Simulation summary

r2SCAN+D3(BJ)-ATM+SOC gives RbKLiRhH₆ (P3m1, no. 156) a mean electron mass of 0.95 electron masses.

LDA predicts that ordered In₀.₅Ga₀.₅S (Pmn2₁, no. 31) has a mean electron mass of 0.44 electron masses.